Calculated properties

SiC (space group P63mc), B on Si's site at the C core of the Frank partial of vacancy type, 4H polytype, Burgers vector 1/4[0001], line along ⟨11-20⟩, fault plane (0001), lowest core structure found, one defect per 12.3 Å of line by r2SCAN meta-GGA => shortest interatomic distance to B at the core in charge state 0 1.55 Å, Löwdin charge on B at the dislocation core in charge state 0 0.18 e, Hirshfeld μ(B), core site, charge state 0 0.01 μB, separation between the most favourable binding site and the centre of the dislocation core in charge state 0 1.3 Å, excess Voronoi cell volume in the defect-free core at its preferred segregation site (charge state 0) -1.9 %